amorphous InGaZnO$_4$ generated with a cooling rate of 3 K/ps, O atom (bonded to 2 In and 1 Ga at 1.83 to 2.24 Å), melt-quench model no. 1, without defects by LAK on r2SCAN geometries (remark: such values missed their lab check; a learned potential made the glass) → ¹⁷O NMR quadrupolar coupling parameter C_Q 4.61 MHz
the gas-phase dissociative ionization e⁻ + AlBr3(PMe3) → AlBr2(PMe3)⁺ + Br + 2 e⁻ by B2GP-PLYP-D3(BJ)//ωB97X-D3(BJ) (remark: not checked against measurements) → minimum energy thermochemically required for the reaction at 0 K 10.13 eV
the gas-phase reaction Sc(acac)3 → Sc(CH3C(O)CHC(CH2)O)(acac) + Hacac, Hacac: acetylacetone (enol), acac: acetylacetonate by rev-vdW-DF2//ωB97M-V (remark: the same calculation in ωB97M-V missed its lab check on main-group barriers; the saddle lies below the separated products) → single-step activation enthalpy at 298 K 158.6 kJ mol⁻¹
gaseous Fe(C4H6)(CO)2, name: (butadiene)dicarbonyliron by r2SCAN-D4//ωB97X-D3(BJ) (remark: a ground state's spin is unsure) → E(singlet) − E(triplet) -0.09 eV
non-defect Si-O bond near the interface of a-SiO$_2$ covered by a-HfO$_2$, 1.3 Å into the amorphous SiO2 from interface 1, total charge 0, reaction: Si-O + H2 → Si-H + H-O by r2SCAN + harmonic transition-state theory (remark: one path at one site in one model; only H's modes are counted; no tunnelling; not checked against measurements) → KIE (k$_H$/k$_D$) of the forward reaction at 125 °C 1.0, KIE (k$_H$/k$_D$) of the forward reaction at 400 °C 1.4
the reaction Ru(Cp)* → Ru* + (Cp)* on Al-terminated RuAl(100) by harmonic transition-state theory on RPBE//rev-vdW-DF2 (remark: no saddle, and the path may rise further) → log10(k$_f$/s⁻¹) at 200 °C -1.9, log10(k$_f$/s⁻¹) at 300 °C 0.7, log10(k$_f$/s⁻¹) at 400 °C 2.5, log10 of the reverse rate constant in s⁻¹ at 300 °C, per site at unit coverages 12.4
gas-phase ion-pair formation e⁻ + Ru(EtCp)Et(CO) → Ru(EtCp)(CO)⁺ + C2H5⁻ + e⁻ by B2GP-PLYP-D3(BJ)//ωB97X-D3(BJ) (remark: not checked against measurements) → minimum energy thermochemically required for the reaction at 0 K 9.67 eV
slab of AlN(10-10) with one NH$_2$ adsorbed at each top-layer Al site and one H at each top-layer N site, etch step *Al + *NH2 + HF(g) + HF(g) → *Al-F + HF(g) + NH3(g) (HF turning NH2 into NH3, with a second HF as the proton's relay), in-plane cell area of 0.93 nm² by r2SCAN+rVV10 (remark: the saddle covers only a later part of the step; charges from the smooth valence density) → net Bader charge on the Al atom involved in the reaction at the transition state 2.42 e, net Bader charge on the N atom involved in the reaction at the transition state -1.49 e
alpha-quartz SiO$_2$ [P3$_2$21], Al-for-Si substitution, charge +1, spin 1, about C2 symmetry, nucleus: O with 2 Si at 1.59 to 1.64 Å, 2.55 Å from the atom with the most spin, mean of 2 alike by r2SCAN on HSE06 geometries (remark: HSE06, which gave the structure, may spread the hole too far; in a test radical the isotropic part was over 25% off the all-electron value) → ¹⁷O isotropic hyperfine coupling constant -3.23 MHz, A$_{dip}$(¹⁷O) (A∥ = A$_{iso}$ + 2A_dip) -6.42 MHz
hydroxylated α-Al2O3(0001), with 15.3 bridging OH per nm², reaction O-H* + (O)2MoF4* → (O)3MoF3* + HF (later ligand exchange; following O-H* + MoF6 → O-MoF5* + HF and then O-H* + O-MoF5* → (O)2MoF4* + HF; the grafted Mo is bonded to two O and one OH of the surface), 1.37 nm² cell by transition-state theory on ωB97M-V//r2SCAN+rVV10 (remark: r2SCAN+rVV10 missed its lab check on barriers; the products lie above the transition state) → log10 of the rate coefficient for crossing the barrier, in s⁻¹, at 100 °C 2.1, log10 of the rate coefficient for crossing the barrier, in s⁻¹, at 200 °C 4.4, log10 of the rate coefficient for crossing the barrier, in s⁻¹, at 300 °C 5.9, log10 of the rate coefficient for crossing the barrier, in s⁻¹, at 400 °C 7.0
amorphous HfO$_2$ surface bearing 6.7 OH groups per nm², reaction O-H* + PH3 → O-PH2* + H2, surface cell area 1.19 nm², p = 10 Pa by transition-state theory on optB88-vdW//r2SCAN+rVV10 (remark: r2SCAN+rVV10 missed its lab check on sticking probabilities; a lower path may exist; one patch of a glass that a learned potential made; with estimated vibrations) → log10 of the site-normalised net rate (s⁻¹) at 150 °C, parallel reactions not considered -21.5, log10 of the site-normalised net rate (s⁻¹) at 250 °C, parallel reactions not considered -17.2, log10 of the site-normalised net rate (s⁻¹) at 350 °C, parallel reactions not considered -14.3, log10 of the site-normalised net rate (s⁻¹) at 450 °C, parallel reactions not considered -12.1
gaseous Se(tBu)Cl⁺, doublet, cation of: (tert-butyl)chloroselenium by ωB97X-D3(BJ) → ZPVE 3.364 eV
a-In–Ga–Zn–O with cation ratio In:Ga:Zn = 3:1:1, In atom (with a share of the trapped electrons; neighbours O at 2.12, 2.17, 2.19, 2.36 and 2.41 Å; nearest metal In at 3.04 Å; 3.37 Å from the defect) at interstitial H (charge -1; as a hydroxyl; nearest metals In at 2.5 Å, In at 2.6 Å, In at 2.7 Å, Zn at 2.8 Å and In at 2.8 Å) by r2SCAN (remark: a learned potential made the glass; metals trap two of the electrons, and in HSE06 such forms are almost never as stable as charge +1; includes a lasting rearrangement of the glass) → change in s-orbital occupation in the atomic sphere relative to the same atom in the defect-free structure 0.05
wurtzite Ga$_{0.67}$Sc$_{0.33}$N(0001) film sandwiched between N-terminated NbN(111) electrodes under short-circuit conditions, t$_{FE}$ = 8 cation layers, ordered alloy (minority-cation zigzag chains), B1-NbN strained to match the FE, single domain, abrupt electrode/FE interfaces by LDA on r2SCAN+rVV10 geometries (remark: the same calculation in HSE06 missed its lab check; the electrode is strained by up to 6.2%; an electrode reconstructed) → electron SBH at the interface on the tail side of the polarization vector 1.79 eV, conduction-band offset from the electrode Fermi level (P toward the interface) 1.28 eV, hole injection barrier at the electrode from which the polarization points away 1.28 eV, hole SBH at the interface on the head side of the polarization vector 1.79 eV
gas-phase oxidative addition MoHCp(CO)2 + NH3 → MoH2(NH2)Cp(CO)2 by ωB97X-D3(BJ) (remark: a species has a lower, rearranged form) → 298 K reaction entropy at 1 bar -152.3 J/(mol K), ZPE contribution to the enthalpy of reaction 1.2 kJ mol⁻¹
O vacancy with added S near the amorphous Al$_2$O$_3$/amorphous InGa$_3$Zn$_2$O$_8$ interface, depth in a-Al$_2$O$_3$ = 0.7 Å, relative to interface 1 by HSE06 (remark: one site in one model; a lower structure may be missing; includes a wider rearrangement of the stack; an unsure charge correction; its depth differs with its charge; not checked against measurements) → binding energy of S relative to a free S atom (positive if bound), charge state +2 before and after binding 3.03 eV, binding energy of S relative to a free S atom (positive if bound), Fermi level at midgap of amorphous InGa$_3$Zn$_2$O$_8$ 3.03 eV
neutral Si–N bond hydrolysis in Si(NH$_2$)$_3$–N(CH$_3$)$_2$ (SiCN cluster model) in water, model with 3 extra explicit waters, reacting associatively in pure water by r2SCAN-D4/SMD//B3LYP-D4 (remark: this method missed its lab check; the change with temperature is unreliable; ωB97M-V's Si-N barriers are far below those from measured etch rates) → log10 of the pseudo-first-order Eyring rate constant per bond in s⁻¹ at 80 °C in pure water 5.0, log10 of the pseudo-first-order Eyring rate constant per bond in s⁻¹ at 160 °C in pure water 5.0
orthorhombic ZrIr [Cmcm] by r2SCAN + spin-orbit coupling + Boltzmann transport (remark: the same calculation in r2SCAN missed its lab check) → a-axis phonon-limited resistivity at 673 K 19.7 μΩ-cm, electron-phonon resistivity at 673 K along [010] 131 μΩ-cm, electrical resistivity due to phonon scattering at 673 K, current along c 43.2 μΩ-cm, phonon-limited electrical resistivity at 673 K, averaged over directions 36.8 μΩ-cm
conversion of aqueous [Cu(H$_2$O)$_6$]²⁺ to [Cu(C$_2$H$_2$N$_3$)(H$_2$O)$_5$]⁺ by uptake of C$_2$H$_2$N$_3$⁻ and loss of H$_2$O, ligand, in any protonation state: 1,2,4-triazole by LC-ωPBE-D3(BJ)/SMD//B3LYP-D4 with no outer waters (remark: the same calculation in ωB97M-V/SMD missed its lab check; the method's mean absolute error on like measurements is 8.8 log units) → log K for binding at 25 °C 14.8
zinc blende GaP, P vacancy defect, charge 0, spin 1/2, about Cs symmetry, nucleus: P with 4 Ga at 2.35 to 2.37 Å, 2.35 Å from the atom with the most spin, mean of 2 alike by PBEsol on HSE06 geometries (remark: this charge is never the stable one) → Voronoi atomic spin population ρ 0.038 electrons
gas-phase reaction ScCl3 → ScCl2 + Cl by ωB97M(2)//PBE0-D3(BJ) (remark: not checked against measurements) → bond-breaking enthalpy at 298 K 494.6 kJ mol⁻¹
gaseous InPhCl2, name: dichloro(phenyl)indium by ωB97X-D3(BJ) → ZPVE 2.545 eV
the gas-phase dissociative ionization e⁻ + Bi(NMe2)3 → Bi(NMe2)2 + NMe2⁺ + 2 e⁻ by PBE0-D3(BJ)//ωB97X-D3(BJ) (remark: not checked against measurements; a ground state's spin is unsure; the ion is taken intact, though it has a lower isomer) → minimum energy thermochemically required for the reaction at 0 K 10.53 eV
CHCHCHCC/Ru(10-11) adsorption system by rev-vdW-DF2 (remark: this method missed its lab check) → E$_{form}$ using CH$_4$ gas and H$_2$ gas as references 4.07 eV